DFT results

PET-OMAD-S (machine-learned potential) gives delta′-NbN (P63/mmc) (+2% uniaxial strain along [0001], other dimensions held) a lowest optical phonon at the zone centre (negative if imaginary) of 179.9 cm⁻¹.
r²SCAN+rVV10 predicts that ZrSiTe (zirconium silicon telluride) (P4/nmm) (remark: doubtful: it relaxed to a cell whose proportions differ from the given one's by over 8%) has a lowest optical phonon at the zone centre (negative if imaginary) of 72.12 cm⁻¹.
PET-OMat-S (machine-learned potential) predicts that WNb₃O₈ (Immm) has a lowest optical phonon at the zone centre (negative if imaginary) of 55.33 cm⁻¹.
r2SCAN gives WC-type vanadium carbide (+2% biaxial strain in the (0001) plane) a lowest optical phonon at the zone centre (negative if imaginary) of 418.2 cm⁻¹.
PBEsol predicts that Rb₂SiF₆ (rubidium hexafluorosilicate) (Fm3̄m) (+0.5% uniaxial strain along [111]) has a lowest optical phonon at the zone centre (negative if imaginary) of 65.99 cm⁻¹, a mean electronic relative permittivity of 1.947, a long-wavelength refractive index (mean over directions) of 1.395 and a birefringence (extraordinary less ordinary index) of 0.000. Experimentally, unstrained Rb2SiF6 (Fm-3m) has a refractive index of 1.3534 (at 589 nm).
PBEsol predicts that LaScAl2O6 (R32) has a lowest optical phonon at the zone centre (negative if imaginary) of -203.3 cm⁻¹, a mean electronic relative permittivity of 4.722, a long-wavelength refractive index (mean over directions) of 2.173 and a birefringence (extraordinary less ordinary index) of -0.046.
PET-OMat-S (machine-learned potential) predicts that AuCoSn8 (C222) has a lowest optical phonon at the zone centre (negative if imaginary) of 39.87 cm⁻¹.
MACE-MPA-0 (machine-learned potential) gives Ti₅Lu (P6/mmm) (remark: doubtful: it relaxed to a cell whose proportions differ from the given one's by over 8%) a lowest optical phonon at the zone centre (negative if imaginary) of -125.6 cm⁻¹.